First-principles data

Q: What does CCSD(T)//ωB97X-D3(BJ) give for gaseous TiCl4(CO) (name: carbonyltetrachlorotitanium) (remark: not checked against measurements; a large triples correction)?
A: The vertical electron affinity EA_v is 2.28 eV, the EA (adiabatic) is 2.84 eV and the vertical electron detachment energy of the anion is 3.26 eV.

Task: estimate the ωB97M-V//ωB97X-D3(BJ) result for gaseous MoF2Cl4 (name: tetrachlorodifluoromolybdenum) (remark: not checked against measurements).
Answer: vertical electron affinity EA_v 4.95 eV and EA (adiabatic) 5.23 eV

Task: estimate the r2SCAN-D4//ωB97X-D3(BJ) result for gaseous Cu(hfac)2 (name: bis(hexafluoroacetylacetonato)copper) (remark: not checked against measurements; the double hybrid and the other functionals disagree).
Answer: vertical electron affinity EA_v 2.09 eV